Calculated properties

1. FeCo$_7$ (space group Fm$\bar{3}$m, no. 225), elements: metals: r2SCAN minimum anti-site pair energy 0.05 eV